crystal	symmetry	case	theory	result	experiment
Cu2SiO4	P42/mcm	-	r2SCAN+U	incompressibility 119 GPa	-
HgAl2SiAs4	Pmn21	(110) surface	r2SCAN	ionization energy 5.36 eV	-
Cu4Zn	I4/m	-	r2SCAN, at 300 K with vibrations	r2SCAN volume at room temperature including vibrational effects 12.00 A^3/atom	-
Cs6Ta5ReOCl4F30	P1	-	r2SCAN+rVV10	incompressibility 16 GPa	-
NiSn(BO3)2(0001) slab	R-3	-	r2SCAN+U	surface energy 1.16 J/m2	-
Zr3GeN2	P63/mmc	-	r2SCAN	net spin moment 0.00 Bohr magnetons per atom	-
Cu3BO3	R-3c	temperature: 600, bands: hse06, carriers: holes, doping: 19	strained cells' levels (r2SCAN, without spin-orbit coupling)	hole deformation potential 3.8 eV	-
Ni3Hf7S14	P-3	-	r2SCAN	formation energy per atom -1.55 eV atom⁻¹	-
Rb2W3O9(SeO3)	P63	-	G0W0@r2SCAN (with r2SCAN's spin-orbit coupling added)	calculated min. direct gap (G0W0, incl. SOC) 4.64 eV; calculated Eg,dir − Eg (G0W0+SOC) 0.06 eV	-
rhombohedral alite (Ca3SiO5)	-	-	PBE0	calculated bandgap 5.58 eV	-
LiBF4	Cmcm	-	HSE06	calculated bandgap 11.49 eV	-
CuPtO2	I-4m2	-	r2SCAN+U	crystallographic density Dx 10.18 g/cm³; formation energy with respect to competing phases 46 meV per atom	-
MgBi2	Pnnm	-	r2SCAN+rVV10	volume 29.5 A^3/atom	-
AuScO2	R-3m	temperature: 300	Boltzmann equation in r2SCAN	BTE-calculated mean phonon thermal conductivity κph at room temperature using the r²SCAN functional 17.66 W/mK; minimum over directions of the lattice thermal conductivity κl at room temperature from r2SCAN Boltzmann transport 15.47 W/mK; κL,max/κL,min at room temperature (r2SCAN, BTE) 1.42; average phonon linewidth-to-frequency ratio at room temperature from the Boltzmann transport equation with r2SCAN 1.65 %; coherence fraction κC/(κP + κC) at room temperature from r2SCAN BTE calculations 0.81 %	-
InGa	P4/mmm	-	PBEsol	incompressibility 51 GPa	-
Be2PdO3	P42/mmc	temperature: 300	Boltzmann equation in r2SCAN	directionally averaged lattice contribution to the thermal conductivity at room temperature (DFT, r2SCAN) 79.3 W/mK; minimum over directions of the lattice thermal conductivity κl at room temperature from r2SCAN Boltzmann transport 30.67 W/mK; κL,max/κL,min at room temperature (r2SCAN, BTE) 3.38; average phonon linewidth-to-frequency ratio at room temperature from the Boltzmann transport equation with r2SCAN 0.34 %; coherence fraction κC/(κP + κC) at room temperature from r2SCAN BTE calculations 0.48 %	-
Ca3HfSn2N6(01-13) slab	P-3m1	-	r2SCAN+rVV10	surface energy 1.39 J/m2	-
AgPdO2	Pmmm	gap: HSE06	Meep, on r2SCAN	best focus (BF) difference between two pitches on the photomask 5.6 nm; photomask dense-line image contrast 98.0 %	-
TaSiAs	P4/nmm	spin-orbit: if heavy	the Boltzmann equation for a metal (on r2SCAN's electron-phonon coupling, with PBEsol's spin-orbit correction)	resistivity due to phonon scattering at room temperature, calculated with the r2SCAN functional and any correction for spin-orbit interaction 61.22 μΩ·cm; ρph(300 K) along the best-conducting direction (r2SCAN, SOC-corrected where applicable) 58.83 μΩ·cm; resistivity anisotropy ρ_max/ρ_min (r2SCAN, with any spin-orbit correction) 1.13; electron MFP at room temperature (r²SCAN, incl. SOC correction if any) 7.3 nm; electron momentum relaxation time at room temperature (Drude model) 16.1 fs; electrical resistivity of a square nanowire 8 nm wide at room temperature (r2SCAN, with any SOC correction) 108.9 μΩ·cm	-
Be2B3C2N7	Cm	-	rev-vdW-DF2	crystallographic density Dx 2.28 g/cm³; formation energy with respect to competing phases 22 meV per atom	-
TaC(20-21) slab	P63/mmc	-	r2SCAN	surface energy 2.53 J/m2	TaC (phase not stated): mean surface energy = 1.29 J/m² (1373 K)
SnGe6Si	I-42m	-	r2SCAN	incompressibility 69 GPa	-
LiGeS	P-3m1	-	r2SCAN	crystallographic density Dx 3.06 g/cm³; formation energy with respect to competing phases 57 meV per atom; cohesion energy 3.66 eV atom⁻¹	-
FeNiPd2	P4/mmm	-	phonons alone in PBEsol, with the spins held in order, at 300 K	electron-phonon resistivity ρe-ph at room temperature 2.97 μΩ·cm; mean free path of conduction electrons at room temperature limited by lattice vibrations alone 56.4 nm	-